Calculations on Ag$_5$AlF$_8$ (space group C2/m) with DFT-LDA (remark: doubtful) yield a hole eff. mass (directional harmonic avg.) of 2.548 mₑ.
With DFT (PBEsol), we obtain for AuCu$_2$SiS$_4$ (space group I$\bar{4}$2m) a density of states within about 0.2 eV of the Fermi energy of 0.650 states/eV per atom, an isotropic shear modulus μ (Hill approximation) of 27.52 GPa, a VRH Young's modulus of 75.15 GPa, a C$_{11}$ of 117.4 GPa, a C$_{12}$ of 90.39 GPa and a C$_{13}$ of 78.80 GPa.